| Crystal | Space group | System | Functional | Remark | CBM effective mass [m₀] | measured |
|---|---|---|---|---|---|---|
| Zn3Se2Te | P63mc | - | PBEsol | - | 0.09 | - |
| 1T-SnS2 | - | -0.8% biaxial strain in the (0001) plane | PBEsol+D3 | - | 0.35 | - |
| SrMg2As2 (strontium magnesium arsenide) | P-3m1, #164 | - | SCAN | - | 0.38 | - |
| PbBrI | - | atomically thin sheet | PBEsol | - | 0.29 | - |
| SnGeSi2O8 | Pmmm, #47 | - | PBEsol | - | 0.29 | - |
| NaMgBO3 | C2/c | - | LAK | - | 0.47 | - |
| Ba2ZrTiO6 (barium zirconium titanium oxide) | Fm-3m, #225 | +1.5% biaxial strain in the (001) plane | LDA | - | 0.56 | - |
| InBN2 | P3m1 | - | LDA | - | 0.21 | - |
| 24R-SiC | - | +1% biaxial strain in the (0001) plane | PBEsol | - | 0.43 | unstrained SiC (phase not stated): electron mass 0.6 m_e |
| CaMg2Bi2 intermetallic | P-3m1, #164 | +1% biaxial strain in the (0001) plane | r2SCAN | doubtful | 0.30 | - |
| MgMnS2 | C2/m | +2.25% shear strain between [001] and [010] | PBE | - | 1.18 | - |
| TiSiO4 | P2/c, #13 | at 16 GPa | PBEsol | - | 2.14 | - |
| TiO2 (titanium oxide) | P3121, #152 | -1% uniaxial strain along [0001] | PBE | - | 1.19 | unstrained TiO2 (anatase, I41/amd): electron mass 1 m_e (single crystal) |
| SnMg2SiN4 | I-4, #82 | - | PBE+D3 | - | 0.27 | - |
| cubic perovskite HfCaO3 | - | - | LDA | - | 0.47 | - |
| ordered GaAs0.25P0.75 | P-43m, #215 | +2.4% uniaxial strain along [110] | PBE+D4 | - | 0.12 | - |
| In3AlN4 | P3m1 | - | r2SCAN | - | 0.09 | - |
| Ta3VO10 (tantalum vanadium oxide) | Pm, #6 | at 15 GPa | GLLB-SC | doubtful | 2.74 | - |
| InAl2P2As | P3m1 | - | PW91 | doubtful | 0.13 | - |
| PbZrO3 (lead zirconium oxide) | I4/m, #87 | - | r2SCAN+rVV10 | - | 0.41 | - |
| MgS (magnesium sulfide) | P63mc, #186 | - | PBEsol | - | 0.25 | - |
| InVC2 (indium vanadium carbide) | P63mc, #186 | - | PBE | - | 0.76 | - |
| Al2B3N3P2 | Cm, #8 | at 20 GPa | LDA | doubtful | 0.47 | - |
| ordered Ge1.5Si1.5N4 | P-6, #174 | - | GLLB-SC | - | 0.35 | - |
| AsSi2TaO8 | I-4m2, #119 | - | PBE | - | 0.85 | - |
| PbMg2I6 (lead magnesium iodide) | R3m, #160 | - | PBE+D3(BJ) | - | 0.64 | - |
| NaBO2 | P21/c, #14 | - | r2SCAN | - | 0.59 | - |
| 2H-AlP | - | on the lattice of GaP | PBE | - | 0.33 | - |
| In2GaAlO6 (indium gallium aluminum oxide) | Cm, #8 | +4.5% shear strain between [100] and [010] | optB88-vdW | - | 0.19 | - |
| SrPbTi2O6 (strontium lead titanium oxide) | Pmm2, #25 | - | mBJ | doubtful | 1.25 | - |
| HfWO5 (hafnium tungsten oxide) | Pmn21, #31 | -0.5% uniaxial strain along [001] | PBE | - | 0.78 | - |
| TaNbO5 | Pm | +3% biaxial strain in the (001) plane, other dimensions held | PBEsol | doubtful | 0.46 | - |